formula, space group, theory, ΔH_f [eV per atom]
V6Mo5Ru, Immm, DFT-r2SCAN, -0.2
Gd3NiSi2, Pnma, DFT-r2SCAN, -0.8